Calculated properties

formula; space group; system; functional; remark; result
HfSn2S3Se3; -; neutral antisite Sn on the S sublattice (Sn_S) (next to 3 Sn) in a sheet, 27-atom simulation cell; DFT (PBEsol); doubtful; E_vac − E_CBM 5.28 eV
ordered Mg0.75Hg0.25S; Cmmm, no. 65; -; DFT (r2SCAN); -; "calculated max. energy gap near E_F 0.623 eV; calculated energy gap between occupied and unoccupied states 0.623 eV"
ordered In0.75Ga0.25Te0.125Se0.875; Cm, no. 8; two-dimensional (2D) nanosheet, 1L; rVV10; -; E_f -0.39 eV/atom
Cr3C2; Cmcm, no. 63; -; DFT (r2SCAN); -; density of states N(E) averaged over approximately E_F ± 0.4 eV 0.739 states/eV per atom
ordered Cs2La2Bi2Se0.5S0.5; Cmmm, no. 65; -; DFT (PBEsol); doubtful: it relaxed to a cell whose proportions differ from the given one's by over 8%; E_f -1.03 eV/atom
La3GeS2; Immm; (001) surface, 18.8 Å film; hybrid DFT (HSE06); doubtful: it includes the strain energy of another functional's geometry; γ_surf 0.81 J m⁻²
Sr3Mg2Cd2La; I4mm; -; DFT (PBEsol); -; "density of states N(E) averaged over approximately E_F ± 0.4 eV 0.854 states/eV per atom; mixing energy relative to Sr3Mg4La and Sr3Cd4La in the P4/mmm structure 8.024 meV/atom"
Sc5GaTe4; I4/m, no. 87; -; MACE-MPA-0 (machine-learned potential); -; "shear modulus (VRH average) 38.28 GPa; Hill-averaged Young's modulus 94.77 GPa; C11 122.0 GPa; C12 33.23 GPa; C13 19.57 GPa; C33 154.6 GPa"
TiAgCuAl9; P4mm, no. 99; -; DFT (r2SCAN); -; density of states N(E) averaged over approximately E_F ± 0.4 eV 0.405 states/eV per atom
Sr3Cu2Zn2Sb4; P-3m1, no. 164; Ga substituting for Zn (Ga_Zn), 1-in-6 replacement; DFT (r2SCAN); -; substitution energy 0.68 eV
ordered AlAs0.875Sb0.125; Cm, no. 8; Pb substituting for Al (Pb_Al) (site 5 of 8), 1-in-16 replacement; hybrid DFT (HSE06); -; calculated energy gap between occupied and unoccupied states 0.000 eV
ordered CrFe2Al0.75Ga0.25; P-43m, no. 215; -; DFT (PBEsol); doubtful; net magnetic moment μ 0.65 μ_B/atom